Computed values

Within r2SCAN+rVV10, AlEt3 adsorbed on bare NiSi(010), in the setting Pnma, whose b is the shortest axis (0.89 intact molecules per nm²) (remark: the thin slab distorts; the surface is metastable, as it has a lower form; at best metastable, as a reacted form is lower in r2SCAN+rVV10) is found to have a deformation energy of the surface of 0.32 eV, a deformation energy of the adsorbate of 1.38 eV, an interaction energy of the deformed adsorbate and surface of -3.44 eV and a nonlocal dispersion term of the adsorption energy of -0.67 eV.

the reaction IrCp(CO)2* + O* → Ir(CO)2* + cyclo[CH(O)CHCHCHCH]* on Ir(211) was studied in harmonic transition-state theory on optB88-vdW//rev-vdW-DF2 (remark: the same calculation in rev-vdW-DF2 missed its lab check on barriers; a much lower path may exist; only an estimate, as no saddle converged), where its log10 of the backward rate constant in s⁻¹ (300 °C, per site at unit coverages) equals -7.3.

Within PBE0-D3(BJ)/SMD//B3LYP-D4, the aqueous cleavage of the Si-N bond of Si(OH)3-NH2 (a cluster model of silicon nitride) by F⁻ (3 further explicit waters, etchant at 1 mol/L, associative path) (remark: this method missed its lab check) is found to have a Gibbs energy of the reactant complex relative to the separated reactants (25 °C) of 10.8 kJ/mol, a Gibbs energy of the first transition state relative to the separated reactants (Si-F forms, 25 °C) of 41.6 kJ/mol, a Gibbs energy of the first intermediate relative to the separated reactants (adduct, 25 °C) of 32.6 kJ/mol, a Gibbs energy of the second transition state relative to the separated reactants (H transfer, 25 °C) of 40.6 kJ/mol, a Gibbs energy of the second intermediate relative to the separated reactants (adduct, 25 °C) of 25.1 kJ/mol and a Gibbs energy of the third transition state relative to the separated reactants (H transfer, 25 °C) of 26.3 kJ/mol.

SiF₃ adsorbed on the F-precovered (14.5 nm⁻²), Si-terminated (112) surface of tetragonal MoSi₂ (1.24 nm² of surface per periodic cell) was studied in RPBE//rev-vdW-DF2 (remark: the same calculation in rev-vdW-DF2 missed its lab check on clean surfaces; the surface itself rearranges; the layer rearranges into a higher form than its reference, and a lower one may exist; an adsorbed state may be short-lived; the layer has a lower arrangement that the search missed; may include a further rebuilding of the surface), where its formation energy (against HF(g), SiH4(g) and H2(g)) equals -2.09 eV and its change in adsorption energy from the clean surface (positive if weaker) equals 1.86 eV.

The reaction Cl* + H* → HCl(g) (recombinative desorption) at an adatom and the nearest rest atom (N-H and Ga-Cl) on otherwise H-covered GaN(0001)-(2×2) N-adatom surface (cell cross-section 1.05 nm² parallel to the surface) was studied in RPBE//r2SCAN+rVV10 (remark: not checked against measurements), where its reaction energy (to the separated products) equals 3.74 eV.

Within DFT-PBEsol, wurtzite GaN with 41.7% Sc on the cation sublattice, the Sc atoms occupying only every other basal plane (unstressed, Ga₂₈Sc₂₀N₄₈ simulation cell, polarization switching of 48 f.u. along the lowest unconstrained path identified) (remark: not checked against measurements) is found to have a switching barrier of 69.1 meV per formula unit.

The reaction Si-CH3 + H2 → Si-H + CH4 of one molecule with one Si-CH3 bond in organosilicate glass (SiCOH) with two methyl groups to three Si (modelled as Si27C18O45H54) (at one 1.83 Å bond picked as typical, with the attacked Si bonded to 3 O and 1 C, and the leaving C to 3 H and 1 Si at angles of 109°, 110° and 113° to the bond) was studied in r2SCAN+rVV10 (remark: this method missed its lab check on reaction energies; the glass is a bond-switching model), where its free energy of reaction (each gas at 1 bar, with the by-product removed to the gas, 25 °C) equals 0.09 eV, its free energy of reaction (each gas at 1 bar, with the by-product removed to the gas, 400 °C) equals 0.08 eV and its free energy of reaction (each gas at 1 bar, with the by-product removed to the gas, 900 °C) equals 0.13 eV.

Within transition-state theory on rev-vdW-DF2//r2SCAN+rVV10, the reaction O-H* + SiMe3(NMe2) → O-SiMe3* + HNMe2 (SiMe3(NMe2) = (dimethylamino)trimethylsilane) on OH-passivated 4H-SiC(0001) (one Si–OH bond per topmost Si) (at a gas pressure of 10 Pa, in a 0.98 nm² simulation cell) (remark: this method missed its lab check on sticking probabilities; a higher saddle may lie on the way; on the hexagonally stacked one of this polytype's two terraces) is found to have a log10 of the net rate per site in s⁻¹, ignoring competing reactions (150 °C) of -20.0, a log10 of the net rate per site in s⁻¹, ignoring competing reactions (250 °C) of -17.2, a log10 of the net rate per site in s⁻¹, ignoring competing reactions (350 °C) of -15.2 and a log10 of the net rate per site in s⁻¹, ignoring competing reactions (450 °C) of -13.8.